Simulation summary

According to HSE06 with spin–orbit coupling, holes in the valence band of PdBiSbO₆ in No. 149 has a highest power factor over relaxation time (300 K) of 12 ×10¹⁰ W/(m K² s), a highest power factor over relaxation time (600 K) of 32 ×10¹⁰ W/(m K² s) and a highest power factor over relaxation time (900 K) of 47 ×10¹⁰ W/(m K² s).